Computed values

compound & system & theory & remark & result \\
\hline
amorphous SiO₂ with 4.1 OH/nm² & band of the bend of OH bonded to Si (mixed with the motion of the slab's own bonds; Si-O stretch of OH bonded to Si; the 2nd highest in wavenumber of 3 such; one mode per cell) at the reacting site before the step O-H* + SiMe3(NEt2) → O-SiMe2(NEt2)* + CH4, 1.5 nm² supercell & r2SCAN+rVV10 & such values missed their lab check in r2SCAN+rVV10; one small patch, and a learned potential made the glass; less sure, as it couples to atoms that were held & vibrational frequency in the harmonic approximation 870 cm-1 \\
otherwise H-passivated Si(001)-(2×1) surface & band of the rock of SiH3 bonded to Ge (2 modes per cell) at the reacting site after the step SiH3CH3(g) → SiH3* + CH3* (at the two atoms of one dimer (bare Si and bare Ge)), 2.4 nm² supercell & DFT (PBEsol) & the product may have lower forms & mean harmonic wavenumber weighted by IR intensity 476 cm-1 \\